Computed values

Q: What does transition-state theory on ωB97M-V//r2SCAN+rVV10 give for the reaction [C11H19O2]* + Hf(NMe2)4 → NMe2* + [C11H19O2]Hf(NMe2)3* (Hf(NMe2)4 = tetrakis(dimethylamido)hafnium) at a full inhibitor layer of 2,2,6,6-tetramethyl-3,5-heptanedione (enol) (bound by Hthd + OH* → C11H19O2* + H2O; 1.4 per nm²), less one molecule per cell, on amorphous SiO<sub>2</sub> with 4.1 OH/nm² (in-plane cell area 1.45 nm², pressure of the gas 10 Pa) (remark: not checked against measurements; from a constrained structure, not a true saddle; one patch of a glass that a learned potential made; the product can fall back, so it assumes a further step that takes 1 s; the slab has a lower form; with estimated vibrations)?
A: The log10 of the net rate per site in s⁻¹, ignoring competing reactions (150 °C) is -25.9, the log10 of the net rate per site in s⁻¹, ignoring competing reactions (250 °C) is -24.5 and the log10 of the net rate per site in s⁻¹, ignoring competing reactions (350 °C) is -23.5.